Computed values

| compound | symmetry | system | method | result |
|---|---|---|---|---|
| MnGa4 | R-3m, no. 166 | - | PBEsol+DMFT | maximum long-time d-shell magnetic moment in the paramagnetic phase 0.665 μB; max. instantaneous d moment 1.989 μB |
| In2VO5 (010) surface | Cmcm, no. 63 | t_film = 10.7 Å | HISS | maximum local spin moment 1.331 μB |
| Sr4Cu2Al3 (010) surface | C2/m, no. 12 | t_film = 4.0 Å | LDA | density of electronic states g(E) within roughly 0.2 eV on either side of the Fermi level 0.749 states/eV per atom |
| Ti2VSn2S10 | C2/m, no. 12 | - | rVV10 | density of electronic states g(E) within roughly 0.4 eV on either side of the Fermi level 0.317 states/eV per atom; degree of spin polarisation around E_F 52.12 %; maximum local spin moment 0.952 μB |